DFT results

crystal & symmetry & case & functional & remark & result \\
\hline
Si$_3$N$_4$ capped with SiO$_2$ & - & O vacancy (charge -1; spin moment 1 μB; 0.3 Å into the amorphous Si3N4 from the interface; nearest its centre are Si at 1.3 Å, Si at 1.5 Å and O at 2.1 Å) in a stack & PBEsol on HSE06 geometries & atoms' shifts narrowly missed their lab check; one small model of the interface; the carrier is trapped on other atoms nearby & initial-state Si 2p BE with the defect minus that without it, for one atom 3.5 Å from the defect center -0.67 eV; initial-state N 1s BE with the defect minus that without it, for one atom 3.5 Å from the defect center -0.48 eV; initial-state Si 2p BE with the defect minus that without it, for one atom 3.6 Å from the defect center -0.62 eV; initial-state O 1s BE with the defect minus that without it, for one atom 3.7 Å from the defect center -0.44 eV; initial-state Si 2p BE with the defect minus that without it, for one atom 3.7 Å from the defect center -0.41 eV \\
SiO$_2$ on Si$_{0.75}$Ge$_{0.25}$(110) coherently strained to Si & - & Si dangling bond (backed by three Si, a centre of the Pb family) near the interface, 0.9 Å into the Si0.75Ge0.25 from interface 1, total charge 0, reaction: Si• + NH3 → Si-NH2 + H & HSE06 + transition-state theory with a kT/h prefactor & one path at one site in one model; the bonds that change differ from those named; the released atom ends up bonded, not free; the products have a lower arrangement; not checked against measurements & zero-point-corrected log10 of the reverse reaction rate in s⁻¹ at 125 °C 11.0; zero-point-corrected log10 of the reverse reaction rate in s⁻¹ at 400 °C 12.0 \\
amorphous In-Ga oxide (In:Ga = 2:1) & - & In atom (bonded to 5 O; 3.55 Å from the defect) at an O vacancy with one H 4.1 Å away (charge -1; as H on metal; the missing O was bonded to 1 In and 2 Ga; the metals nearest to the vacant site are In at 1.6 Å, In at 1.6 Å, In at 2.9 Å, In at 3.2 Å and Ga at 3.5 Å) & HSE06 on r2SCAN geometries & such values missed their lab check, which had only other elements; a learned potential made the glass; metals trap two of the electrons, and in HSE06 such forms are almost never as stable as charge +1 & ¹¹⁵In NQCC (C_Q) -231 MHz \\
(101)-oriented alpha-cristobalite SiO$_2$ with 4.9 Q3 Si-OH surface sites per nm² & - & band of the N-C stretch of CH3 bonded to N (mixed with the C-C stretch of CH3 bonded to C; one mode per cell) at the reacting site before the step O-Hf(NEtMe)(OH)2* + H2O → O-Hf(OH)3* + HNEtMe (earlier: Hf(NEtMe)4 binds at O-H and loses NEtMe as HNEtMe, then H2O replaces the grafted group's NEtMe with OH, releasing HNEtMe (twice)), A$_{cell}$ = 1.6 nm² & PBEsol & - & average bond length for the stretching mode 1.452 angstrom \\
isolated Cr adatom on clean β-Mo$_2$N(001) & - & - & transition-state theory on rev-vdW-DF2 & the same calculation in r2SCAN+rVV10 missed its lab check on barriers & adatom hop rate per path along the easy diffusion direction at 25 °C 4100 s⁻¹; adatom hop rate per path along the easy diffusion direction at 100 °C 240000 s⁻¹; adatom hop rate per path along the easy diffusion direction at 250 °C 2.4e+07 s⁻¹; adatom hop rate per path along the easy diffusion direction at 400 °C 3.2e+08 s⁻¹ \\
amorphous indium gallium oxide with an atomic In:Ga ratio of 1:1 & - & O atom (of a hydroxyl; neighbours Ga at 1.91 Å (which has 5 O), Ga at 1.99 Å (5 O); H at 0.989 Å; 0.99 Å from the defect) at interstitial H (charge -1; as a hydroxyl; nearest metals In at 2.4 Å, Ga at 2.4 Å, Ga at 2.5 Å, Ga at 2.8 Å and Ga at 3.1 Å) & r²SCAN & such values missed their lab check; a learned potential made the glass; it may ionize in a larger cell; metals trap two of the electrons, and in HSE06 such forms are almost never as stable as charge +1 & ¹⁷O NMR quadrupolar coupling parameter C_Q -6.25 MHz; asymmetry parameter of the nuclear quadrupole interaction 0.26 \\
corundum (Al$_2$O$_3$) & - & Si$_{\mathrm{Al}}$–Cl$_{\mathrm{O}}$, +1 charge state, S = 1/2, symmetry close to C1 & DD-PBE0 on HSE06 geometries & this charge is never the stable one & N↑ − N↓ summed over all Al atoms 0.04 electrons; N↑ − N↓ summed over all Cl atoms 0.10 electrons; N↑ − N↓ summed over all O atoms 0.33 electrons; N↑ − N↓ summed over all Si atoms 0.52 electrons \\
Mo & Im-3m, cubic & cleavage fracture along a (100) sheet of N_i defects, N coverage 2.52 atoms nm⁻² or 1 per 4 primitive 1×1 cells, no net cell charge, cleavage through a 1.58 Å interlayer gap & r²SCAN & r2SCAN probably overstates the clean faces' magnetism & traction at a rigid opening displacement of 0.25 Å 30.9 GPa; traction at a rigid opening displacement of 0.45 Å 38.5 GPa; traction at a rigid opening displacement of 0.57 Å 39.5 GPa; traction at a rigid opening displacement of 0.65 Å 39.1 GPa; traction at a rigid opening displacement of 0.9 Å 35.2 GPa; traction at a rigid opening displacement of 1.4 Å 24.8 GPa \\
amorphous form of In$_2$O$_3$ & - & 13 non-hydroxyl O atoms (those within 4 Å of the defect) at interstitial H (charge -1; as a hydroxyl; nearest metals In at 2.5 Å, In at 2.6 Å, In at 2.6 Å, In at 2.7 Å and In at 3.0 Å) & r²SCAN & not checked against measurements; a learned potential made the glass; it may ionize in a larger cell; metals trap two of the electrons, and in HSE06 such forms are almost never as stable as charge +1; includes a lasting rearrangement of the glass; without the cell's charged background, about 0.2 eV higher per unit of positive charge & mean initial-state ΔE$_B$(O 1s) relative to the same atoms with no defect -0.02 eV \\
monoclinic Ga$_2$O$_3$ & - & Ti$_{\mathrm{Ga}}$–Li$_{\mathrm{Ga}}$, charge 0, spin 1/2, on the Ga site with 4 O at a mean 1.84 Å and the Ga site with 6 O at a mean 2.00 Å, about C1 symmetry, nucleus: Ga with 4 O at 1.82 to 1.86 Å, 3.3 Å from the atom with the most spin & PBEsol on HSE06 geometries & - & e²qQ/h for ⁶⁹Ga 16.4 MHz; Voronoi atomic spin population ρ -0.001 electrons \\
IrAl & Pm-3m, cubic & cobalt diffusing by the vacancy mechanism, occupying the Al lattice site, associated with a missing Al atom & r²SCAN & not checked against measurements; the ideal crystal is unstable in this method; activation energies built on it missed their lab check & E$_m$ (3D) 2.65 eV; highest saddle-point energy for solute jumps, relative to the most stable solute–vacancy pair 2.65 eV \\
ordered Ga$_{0.125}$Al$_{0.875}$N & Cm, monoclinic & point defect Re$_{\mathrm{Al}}$, ordered alloy, Wyckoff position 4b, coordinated by 4 N at an average distance of 1.89 Å & r²SCAN & the spin is unsure & unpaired-spin count for q = -2 0.0; Re local moment for q = +3 (PAW sphere) 0.74 μ_B; Re local moment for q = +2 (PAW sphere) 1.51 μ_B; Re local moment for q = +1 (PAW sphere) 0.80 μ_B; Re local moment for q = -1 (PAW sphere) 3.40 μ_B \\
zinc-blende GaAs & F-43m, cubic & Se$_{\mathrm{As}}$–N$_{\mathrm{As}}$, charge 0, spin 1/2, about Cs symmetry, nucleus: N with 4 Ga at 2.04 to 2.07 Å, part of the defect, 2.04 Å from the atom with the most spin & PBEsol on HSE06 geometries & this charge is never the stable one; the cell is far too small for this state & isotropic hyperfine parameter A$_{iso}$ of ¹⁴N 99.8 MHz; ¹⁴N anisotropic hyperfine constant b (A∥ = a + 2b) 0.33 MHz; e²Qq/h (¹⁴N) -0.16 MHz; Voronoi atomic spin population ρ 0.052 electrons \\
wurtzite GaN & P6$_3$mc, hexagonal & F$_{\mathrm{i}}$–Fe$_{\mathrm{Ga}}$, charge -1, spin 5/2, about Cs symmetry, nucleus: N with 3 Ga at 1.90 to 1.99 Å and 1 Fe at 2.04 Å, 2.04 Å from the atom with the most spin, mean of 2 alike & r2SCAN on HSE06 geometries & - & e²Qq/h (¹⁴N) -0.95 MHz; Voronoi atomic spin population ρ 0.178 electrons \\
a-SiOₓ (x = 1.75, Si$_{40}$O$_{70}$ model) & - & reaction Si-O + HCl → Si-Cl + H-O of one molecule with one Si-O bond, at one 1.62 Å bond picked as typical, with the attacked Si bonded to 3 O and 1 Si, and the leaving O to 2 Si at an angle of 156° to the bond, at the transition state & r2SCAN+rVV10 & the glass is a bond-switching model & separation between the Si under attack and the departing O 1.92 angstrom; internuclear distance r between the attacked silicon and the chlorine of the attacking molecule 2.63 angstrom; Cl–H distance (Cl from the molecule, H the transferred atom) 1.60 angstrom; interatomic distance between the departing O and the migrating H 1.09 angstrom \\
amorphous indium gallium oxide with an atomic In:Ga ratio of 1:5 & - & Ga atom (with a share of the trapped electrons; neighbours O at 1.87 and 1.92 Å; H at 1.69 Å; nearest metal Ga at 2.47 Å; 1.69 Å from the defect) at an O vacancy with one H 2.8 Å away (charge -1; as H on metal; the missing O was bonded to 3 Ga; the metals nearest to the vacant site are Ga at 1.5 Å, Ga at 1.7 Å, Ga at 2.2 Å, Ga at 3.2 Å and Ga at 3.3 Å) & LAK on r2SCAN geometries & such values missed their lab check; a learned potential made the glass; metals trap two of the electrons, and in HSE06 such forms are almost never as stable as charge +1 & ⁷¹Ga NMR quadrupolar coupling parameter C_Q -22.1 MHz; asymmetry parameter of the nuclear quadrupole interaction 0.72 \\